DFT results

* MgV₂Rh₃ (P4/mmm), (101) surface plane, 10.9 Å thick film: SG4 calculated band gap 0.00 eV
* TiFe₄Zn (F4̄3m), neutral antisite Ti on the Fe sublattice, 24-atom cell, μi = μi(pure element): DFT-r2SCAN (remark: doubtful) E_form 0.16 eV
* ScHfIrCo (F4̄3m), neutral antisite Co on the Sc sublattice, 32-atom cell, μi = μi(pure element): MACE-MPA-0 (machine-learned potential) E_form 2.28 eV
* La3Cu2Sn2 (Immm), (100) surface, 6.6 Å film: DFT-PBEsol specific surface energy 1.16 J/m2